gaseous SnO (name: tin monoxide) was studied in G0W0@ωB97X-D3(BJ)//ωB97X-D3(BJ), where its binding energy of occupied level 1 (counted from the highest, with levels of like energy grouped) equals 10.0 eV.

gaseous MnCp(CO)(N2) (name: carbonyl(cyclopentadienyl)(dinitrogen)manganese) was studied in G0W0@ωB97X-D3(BJ)//ωB97X-D3(BJ) (remark: not checked against measurements; a ground state's spin is unsure), where its binding energy of occupied level 1 (counted from the highest, with levels of like energy grouped) equals 6.6 eV, its binding energy of occupied level 2 (counted from the highest, with levels of like energy grouped) equals 6.9 eV, its binding energy of occupied level 3 (counted from the highest, with levels of like energy grouped) equals 7.2 eV, its binding energy of occupied level 4 (counted from the highest, with levels of like energy grouped) equals 7.9 eV, its binding energy of occupied level 5 (counted from the highest, with levels of like energy grouped) equals 8.1 eV and its binding energy of occupied level 6 (counted from the highest, with levels of like energy grouped) equals 8.4 eV.